First-principles data

We ran DFT (r2SCAN) on an O atom (bonded to 1 In, 1 Ga and 1 Zn at 1.88 to 2.13 Å) in amorphous InGaZnO4 (defect-free, quenched sample 7) (remark: such values missed their lab check; a learned potential made the glass) and found that its quadrupole coupling C_Q of ¹⁷O is 4.26 MHz and its field-gradient asymmetry η is 0.49.